Computed values

* isolated slab with 6 metal-atom layers built from bulk P42/nmc HfO2 in the (001) orientation, orientation given for a 3.6 × 3.6 × 5.2 Å bulk cell, each surface carrying 1 adsorbed NH3 per 25 Å²: r²SCAN+rVV10 (remark: not checked against measurements; the film left that phase as it relaxed, and what it became depends on the search) average M–OH bond length for surface OH coordinated to 2 cations 2.13 Å, Bader group charge averaged over surface OH species with 2-fold cation coordination -0.68 e
* unsupported (111) nanosheet comprising 4 cationic layers of orthorhombic Pca21-Hf0.5Zr0.5O2, polar axis along c, alternating Hf and Zr planes, 4 H2O adsorbed on each surface and 1 H⁺ transferred from the positive to the negative surface per 45 Å² cell: r²SCAN+rVV10 (remark: not checked against measurements) avg. OH–cation bond length (CN 2, negative polar face) 2.21 Å, average Bader charge of OH coordinated to 2 cations on the negatively polarized surface -0.70 e, mean Bader charge of H2O bound to no cations (at the polarization's negative face) -0.02 e, average bond length of H2O coordinated to 1 cation on the negatively polarized surface 2.32 Å, average Bader charge of H2O coordinated to 1 cation on the negatively polarized surface 0.01 e
* unsupported (111) nanosheet comprising 5 cationic layers of orthorhombic Pca21-ZrO2, polar axis: c, adsorbed H2O: 4 per face, cell area: 46 Å²: r²SCAN+rVV10 (remark: not checked against measurements) avg. OH–cation bond length (CN 2, negative polar face) 2.15 Å, average Bader charge of OH coordinated to 2 cations on the negatively polarized surface -0.69 e, mean Bader charge of H2O bound to no cations (at the polarization's negative face) 0.01 e, average bond length of H2O coordinated to 1 cation on the negatively polarized surface 2.30 Å, average Bader charge of H2O coordinated to 1 cation on the negatively polarized surface 0.00 e